First-principles data

formula, space group, system, theory, result, expt.
Rh₃Co₃Ru₂, "P2/m, monoclinic", -, BEEF-vdW, D(E) averaged from about 0.4 eV below to about 0.4 eV above E_F 1.521 states/eV per atom; DOS spin polarization near E_F -7.24 %; maximum local spin moment 1.387 μ_B, -
tetragonal Heusler FeRh₂Sn, -, -, r2SCAN meta-GGA, unit-cell parameter a 4.134 angstrom; lattice parameter c 6.993 angstrom; ρ 10.57 g/cm^3; mean NN distance 2.707 angstrom; closest atom–atom distance 2.707 angstrom, "a = 4.15, c = 6.912 Å (tetragonally distorted Heusler, 293 K)"
Ti₆C₅O, "C2/m, monoclinic", "(010) face, 13.6 Å thick film", DFT-LDA, theoretical bandgap 0.00 eV, -
MgZnTe₂, "Pna2₁, orthorhombic", "(010) face, 13.3 Å thick film", r2SCAN meta-GGA, theoretical bandgap 2.80 eV, -
trirutile NiTa₂O₆, -, "Cu_Ni, site fraction 1/4", r2SCAN+rVV10, total magnetization of the cell 7 μ_B; maximum local spin moment 1.687 μ_B, -
vacancy-ordered double perovskite Rb2PtCl6, Fm-3m, "Cs substituting for Rb, 1 in 8", SevenNet-l3i5 (machine-learned potential), energy of substitution -0.10 eV, -
In₃ScO₆, "R-3, rhombohedral", -, r2SCAN meta-GGA, enthalpy of formation -2.33 eV/atom, -
V₄MoAl, "P4/mmm, tetragonal", -, rMS-RPBEl, D(E) averaged from about 0.4 eV below to about 0.4 eV above E_F 0.955 states/eV per atom, -
Sc4ZrN5, Immm, "(010) surface, 4.5 Å film", PET-MAD-S 1.6 (machine-learned potential), γ_surf 1.51 J m-2, -
Pd2Te2SeS, -, "Br substituting for Se in a sheet, 1 in 4", vdW-DF-cx, D(E) averaged from about 0.4 eV below to about 0.4 eV above E_F 0.476 states/eV per atom, -
CoNiCu₅, "C2/c, monoclinic", -, DFT (PBEsol), average distance between Co and its 12 nearest neighbours 2.495 angstrom; average distance between Ni and its 12 nearest neighbours 2.495 angstrom, -
zinc-blende SiGe, F-43m, -, PET-OMat-S (machine-learned potential), volume 22.0 Å^3/atom, -
SnTe5, -, "(100) film, about 11 Å thick", r2SCAN meta-GGA, theoretical bandgap 0.00 eV, -
beta-NiMn, -, -, HISS, D(E) averaged from about 0.4 eV below to about 0.4 eV above E_F 0.116 states/eV per atom; DOS spin polarization near E_F 99.46 %; maximum local spin moment 4.142 μ_B, -
Sr₂Mg₆Zn₃, "P-62m, hexagonal", "(10-10) face, 14.7 Å thick film", HSE06 hybrid DFT, theoretical bandgap 0.00 eV, -
WMoIrRh, "Pmmm, orthorhombic", -, r2SCAN meta-GGA, D(E) averaged from about 0.4 eV below to about 0.4 eV above E_F 0.518 states/eV per atom, -